DFT results

We ran r²SCAN on Ag7Zn2Al3 (P2/m) and found that its plasma frequency is 6.24 eV, its rms Fermi velocity is 9.48 ×10⁵ m/s, its resistivity times mean free path is 13.1 ×10⁻¹⁶ Ω m², its lowest plasma frequency is 6.04 eV, its highest plasma frequency is 6.42 eV and its resistivity times mean free path along best axis is 11.4 ×10⁻¹⁶ Ω m².
We ran r2SCAN+U on lanthanum uranium oxide (LaUO4) (R-3m) and found that its magnetic moment is 0.00 μB/atom.
When BaCa(BO3)F (Cm) is calculated with r²SCAN, the electrons per atom (filled shells, F 2p) is 5.8 and the band centre from the valence band top (filled shells, F 2p) is -3.85 eV.
When silver iodide (AgI4) (P1) is calculated with r2SCAN+rVV10, the electron density of states mass is 1.8 m_e, the effective density of conduction states at 300 K is 5.9e+19 per cm³, the distance to the next conduction band is 0.28 eV, the hole mass is 1.2 m_e, the hole density of states mass is 2.3 m_e and the effective density of valence states at 300 K is 8.8e+19 per cm³.